DFT results

Crystal; Symmetry; System; Theory; Remark; Electron effective mass m* [mₑ]
KLaTi₂O₆; P4/mmm, no. 123; -0.8% (001) biaxial strain; GGA-PBE; doubtful; 0.63